Calculated properties

AuNbN2 (R-3m) by HSE06 → calculated electronic band gap 0.71 eV
berlinite (AlPO4) (P3121) by HSE06 → calculated electronic band gap 7.72 eV; vs experimental value: AlPO4 (phase not stated): optical gap = 8.1 eV
triclinic RbKAgO(NO3) (P-1) by HSE06 → calculated electronic band gap 2.31 eV
monoclinic FeGeO3(OH) (Cc) by HSE06 → calculated electronic band gap 3.53 eV